Calculated properties

We ran RPBE//r²SCAN+rVV10 on the etch step *OH + *OH → *O + H2O(g) (H2O forming from OH and a neighbouring OH; once the site has reacted with 2 HBr) on clean (101) surface of TiO2 (anatase, I4_1/amd) (1.16 nm² cell) (remark: not checked against measurements; a higher saddle may lie on the way; includes a rearrangement after desorption; the initial surface may have a lower form) and found that its overall energy barrier (largest increase from any state to a subsequent one, including desorption) is 0.85 eV.
We ran RPBE//r²SCAN+rVV10 on the reaction O-H* + Ti(NMe2)4 → O-Ti(NMe2)3* + HNMe2 (first ligand exchange) on GaN(0001), with OH on three in four of the top Ga atoms and H2O on the rest (1.05 nm² cell) (remark: r2SCAN+rVV10 missed its lab check on barriers; a higher saddle may lie on the way; includes a rearrangement after desorption; other bonds change too; the polar slab has an unscreened field; the saddle covers only a later part of the step; the saddle may be that of another motion) and found that its overall energy barrier including desorption (largest rise from any state to a later one) is 1.11 eV.